Computed values

| formula | symmetry | system | theory | binding energy of one added H atom [eV] | volume that one added H atom takes up [Å³] | change of the cell's net moment with one H atom added [μB] |
|---|---|---|---|---|---|---|
| trigonal Cu3In2 | P-3m1, #164 | interstitial hydrogen atom (H_i) | r²SCAN | -0.51 | 4.7 | 0.00 |